Q: What does PBEsol give for AgAuBiSe3 [P21/m, No. 11]?
A: The enthalpy of formation is -0.13 eV per atom.

Q: What does LDA give for ClF2Na [R-3m, No. 166] (remark: doubtful: it includes the strain energy of another functional's geometry)?
A: The enthalpy of formation is -1.82 eV per atom.

Task: estimate the r2SCAN result for AsC2SbTa4 [P-6m2, No. 187].
Answer: enthalpy of formation -0.54 eV per atom

Task: estimate the SevenNet-0 (machine-learned potential) result for Ti4SiC2Sb [P-6m2].
Answer: enthalpy of formation -0.80 eV per atom

Q: What does LDA give for SrGe2Br6 [C2/m] (remark: doubtful: it includes the strain energy of another functional's geometry)?
A: The enthalpy of formation is -1.35 eV per atom.

Q: What does LDA give for S3Se3Sn4Te2 [Pm, No. 6] (remark: doubtful: it includes the strain energy of another functional's geometry)?
A: The enthalpy of formation is -0.29 eV per atom.

Q: What does vdW-DF2 give for CoNiRu6W8 [Cmmm, No. 65] (remark: doubtful: it includes the strain energy of another functional's geometry)?
A: The enthalpy of formation is 0.12 eV per atom.

Task: estimate the r2SCAN+D3(BJ) result for Ag2CuSn [Pmmn] (remark: doubtful: it includes the strain energy of another functional's geometry).
Answer: enthalpy of formation 0.07 eV per atom

Q: What does r2SCAN give for Sc4SrZn5 [P4/mmm, No. 123]?
A: The enthalpy of formation is -0.34 eV per atom.

Task: estimate the r2SCAN result for GeSe4Zn2 [I-42d, No. 122].
Answer: enthalpy of formation -0.50 eV per atom

Task: estimate the AM05 result for HfIn2 [Cmmm] (remark: doubtful: it includes the strain energy of another functional's geometry).
Answer: enthalpy of formation -0.18 eV per atom

Q: What does LDA give for Cu9Mg2Y [R-3m, No. 166] (remark: doubtful: it includes the strain energy of another functional's geometry)?
A: The enthalpy of formation is -0.17 eV per atom.